Computed values

Calculations on plumbous oxide (PbO) (Aem2) with G0W0 from r²SCAN (with r²SCAN's spin-orbit coupling added) yield a smallest direct bandgap in single-shot GW (G₀W₀) with spin–orbit effects of 2.73 eV and a computed minimum direct gap minus fundamental gap from G0W0 with spin-orbit coupling of 0.23 eV. Calculations on tetragonal lanthanum orthovanadate with r2SCAN yield an E_f of -3.3 eV atom⁻¹. Calculations on Lu3Pd2 (I4/mmm) with r²SCAN+rVV10 yield a highest magnetic moment on any atom of 0.20 μ_B, a magnetisation μ0M of 0.00 T and an absolute spin polarisation at the Fermi level of 0.00 %. Calculations on the (001) facet of ZrGa2Ge (I-4m2) with r2SCAN yield a surface energy per unit area of 1.1 J/m².